Simulation summary

ordered W$_{0.5}$Mo$_{0.5}$O$_{3}$ (P42$_{1}$2); DFT (PBEsol); effective mass of electrons: 0.20 m0
PdCs$_{2}$Cl$_{4}$ (P4/mmm); DFT (r2SCAN); theoretical lowest direct band-gap energy E$_{dir}$: 1.921 eV